DFT results

Formula	Space group	System	Method	Result
NiAl3	Pmmm	+1.6% biaxial strain in the (001) plane	r²SCAN	longest Ni–X distance (X = first-shell neighbor) 2.828 Å; perpendicular strain ε⊥ along the (001) normal -1.923 %
orthorhombic Ni₅Ag₃	Fmmm, #69	-	r²SCAN	longest Ni–X distance (X = first-shell neighbor) 2.886 Å
Co7Ni5	Pmm2	-	PBEsol	longest Ni–X distance (X = first-shell neighbor) 2.471 Å
Ni3Fe	Pmmn	-2% biaxial strain in the (001) plane	PBEsol	longest Ni–X distance (X = first-shell neighbor) 2.505 Å; perpendicular strain ε⊥ along the (001) normal 1.770 %